DFT results

r2SCAN+SOC gives the (010) surface plane of orthorhombic ordered Ta0.5Nb0.5W3 (space group Imm2) (slab thickness = 9.0 Å) a WF of 4.75 eV.
DFT-HSE06 gives the (110) surface plane of tetragonal TaWSi4 (space group P4/mmm) (slab thickness = 9.1 Å) a WF of 4.23 eV.
optB88-vdW predicts that the (010) surface plane of orthorhombic Rh3Zn2Al (space group Cmmm) (slab thickness = 18.9 Å) has a WF of 4.75 eV.
optB88-vdW gives the (100) surface plane of tetragonal SrMgZnGa2 (space group I-4m2) (slab thickness = 6.5 Å) a WF of 3.04 eV.